Calculated properties

Compound	Symmetry	Case	Theory	Remark	Result
gas-phase ion-pair formation e⁻ + RuCpH → RuCp⁺ + H⁻ + e⁻	-	-	ωB97M-V//ωB97X-D3(BJ)	not checked against measurements	thermochemical threshold energy at 0 K 8.13 eV
NMe3 adsorbed on bare Mo(110)	-	coverage 0.89 per nm², intact	rev-vdW-DF2	-	shortest bond from adsorbate N to surface Mo 2.42 Å
wz-GaN:Zn,Hf with 12.5% Zn and 12.5% Hf as percentages of all cation sites	-	single-domain, fully relaxed Ga36Zn6Hf6N48 supercell, one special quasi-random structure	r²SCAN+rVV10	not checked against measurements	elastic constant C11 313 GPa; elastic constant C12 139 GPa; elastic constant C13 115 GPa; elastic constant C33 292 GPa; elastic constant C44 82 GPa
trigonal Pt2Al3	P-3m1	hop of a host Al atom into an adjacent Al vacancy, migration path within the Al 2d sublattice, length 2.87 Å, fractional vector [0.33, 0.67, -0.29]	PBEsol	not checked against measurements	energy barrier 0.75 eV